Calculated properties

RaPtSi [P213]
functional: r2SCAN meta-GGA
total magnetic moment per atom: 0.0 μB/atom

TiNb₃O₄ [#164]
functional: r2SCAN meta-GGA
enthalpy of formation: -1.9 eV atom⁻¹

Fe₉Ga [#83], (1 0 1) slab
functional: r2SCAN meta-GGA
vacuum work function: 4.0 eV

CaHg2Cd3F12 [Pmm2], (001) surface
functional: r²SCAN+rVV10
surface energy per unit area: 0.7 J/m2

HfTa [#65]
functional: r2SCAN meta-GGA
enthalpy of formation: 0.2 eV atom⁻¹

Mg₂PI [#164], P-site O
functional: the study of a defect in HSE06 (with r²SCAN+rVV10's lattice and size correction)
EC − ED for O (HSE06): 0.62 eV
HSE06 defect acceptor level above the VBM: 2.41 eV
HSE06 trap depth of the deepest defect level, relative to the nearest band edge: 0.62 eV

CdBe₃Te₄ [#31]
functional: r²SCAN+rVV10
atomic volume: 25 A^3/atom

TlIn₂F₇ [#71]
functional: HSE06 hybrid DFT
calculated VBM–CBM gap: 5.0 eV